C10H13NO6 (P1, #1) by r2SCAN+rVV10 => n(N 2p) per atom summed over filled states 3.9, centroid of the occupied N 2p PDOS (E_VBM = 0) -7.23 eV